First-principles data

Within MACE-MPA-0 (machine-learned potential), a neutral tellurium-on-bismuth antisite defect in a sheet of BiSbTe3 (relative to the pure elements, supercell of 20 atoms) is found to have a formation energy E_f of 1.11 eV.
The (001) surface of fcc cobalt metal (film thickness 6.9 Å) was studied in DFT (LDA), where its electronic DOS in a window of about ±0.2 eV centered on the Fermi energy equals 1.324 states/eV per atom, its spin polarisation in the vicinity of the Fermi level equals -70.59 % and its max. atomic spin moment m_s equals 1.757 μB.
A substitutional arsenic impurity at the tellurium site (site 1 of 3) in Mo2SeTe3 in P3m1, #156 (1-in-12 replacement) was studied in rev-vdW-DF2, where its substitutional energy equals 0.58 eV.
Within DFT-PBE, the (100) surface of LaIr2As2 in P4/nmm, #129 (film thickness 8.7 Å) is found to have an E_surf of 0.92 J/m^2.
B2PN in Cm, #8 was studied in DFT-PBE, where its effective mass of electrons equals 0.41 m_e.
Within MACE-MPA-0 (machine-learned potential), CoRhAgCu in P1, #1 is found to have a transverse elastic wave velocity in the polycrystal of 2.189 km/s and an elastic-constant Debye temperature T_D of 304.1 K.
Within DFT (LDA), a substitutional iron impurity at the gallium site in GaAlNP in P3m1, #156 (1-in-9 replacement) (remark: doubtful: it includes the strain energy of another functional's geometry) is found to have a substitutional energy of 1.69 eV.
Within DFT-HSE06, the (100) surface of ZrO2 in P42/nmc (3.6 Å film) is found to have a calculated E_gap of 5.16 eV. In the lab, bulk ZrO2 (tetragonal, P42/nmc) shows a band gap of 5.8 eV.